formula  space group  system  experiment  method  result
Ga₂GeO₅  #63  -  Ga2GeO5 (Pnnm): density = 4.98 g/cm³  DFT-HSE06  lattice parameter a 3.640 Å; b lattice parameter 9.773 Å; c 9.600 Å; crystal density 5.681 g/cm3; average nearest-neighbor distance 1.869 Å; closest atom–atom distance 1.810 Å
Hg3Zn4Te7  No. 1  B substituting for Zn (site 2 of 4), 1 in 8  -  DFT-r2SCAN  lattice parameter a 4.437 Å; b lattice parameter 9.962 Å; c 10.78 Å; average bond length at the dopant site (4 nearest neighbors) 2.374 Å; volumetric strain based on volume per atom -1.892 %
ordered Sc₀.₆Ga₀.₄N  #71  -  -  DFT-HSE06  lattice parameter a 3.099 Å; b lattice parameter 4.442 Å; c 15.41 Å; crystal density 5.391 g/cm3; average nearest-neighbor distance 2.162 Å; closest atom–atom distance 2.142 Å
CoRhHfSc  #216  Au_Rh center, 1 out of 8  -  DFT-r2SCAN  lattice parameter a 6.436 Å; average bond length at the dopant site (8 nearest neighbors) 2.846 Å; volumetric strain based on volume per atom 1.240 %
NiPd₂Sc₃  #123  -  -  DFT-r2SCAN  lattice parameter a 3.220 Å; c 9.900 Å
Y₂La₂O  #123  Gd_Y center (14-fold site), 1 out of 12  -  DFT-PBEsol  lattice parameter a 5.232 Å; c 4.644 Å; average bond length at the dopant site (2 nearest neighbors) 2.357 Å; volumetric strain based on volume per atom 0.031 %
Ga₃CuAu₄La₂  #115  Cd_Au center (site 2 of 3), 1 out of 16  -  DFT-PBEsol  lattice parameter a 4.434 Å; c 10.24 Å; average bond length at the dopant site (4 nearest neighbors) 2.691 Å; volumetric strain based on volume per atom 0.454 %
Zn₂NBr  #33  C_N center, 1 out of 8  -  DFT-r2SCAN  lattice parameter a 6.261 Å; b lattice parameter 7.512 Å; c 6.172 Å; average bond length at the dopant site (4 nearest neighbors) 1.944 Å; volumetric strain based on volume per atom 0.615 %
AlInCu₂S₂Se₂  #5  -  -  DFT-r2SCAN  lattice parameter a 7.822 Å; b lattice parameter 11.09 Å; c 5.544 Å
ZrTi2C3  I4/mmm  Si substituting for C (next to 2 Ti and 4 Zr), 1 in 15  -  DFT-r2SCAN  lattice parameter a 3.221 Å; c 13.47 Å; average bond length at the dopant site (6 nearest neighbors) 2.418 Å; volumetric strain based on volume per atom 3.804 %
Hf₂Se₃  #148  -  -  DFT-r2SCAN  lattice parameter a 6.476 Å; c 18.84 Å
Al₅InPAs₅  #156  Sn_In center, 1 out of 4  -  DFT-r2SCAN  lattice parameter a 4.025 Å; c 20.03 Å; average bond length at the dopant site (4 nearest neighbors) 2.635 Å; volumetric strain based on volume per atom 0.340 %
Hf3ZrSSe7  P3m1  -  -  r2SCAN+D3(BJ)  lattice parameter a 3.744 Å; c 24.64 Å
Ag₈Pd₃  #12  -  -  DFT-r2SCAN  lattice parameter a 9.058 Å; b lattice parameter 4.049 Å; c 10.29 Å; crystal density 10.77 g/cm3; average nearest-neighbor distance 2.850 Å; conventional unit cell angle β 105.1 °
1T-PtSe₂  #164  Bi_Pt center, 1 out of 9  -  r2SCAN+D3(BJ)  lattice parameter a 3.739 Å; c 5.549 Å; average bond length at the dopant site (6 nearest neighbors) 2.777 Å; volumetric strain based on volume per atom 6.546 %
Ti2V3C4  C2/m  -  -  DFT-r2SCAN  lattice parameter a 9.793 Å; b lattice parameter 2.960 Å; c 7.271 Å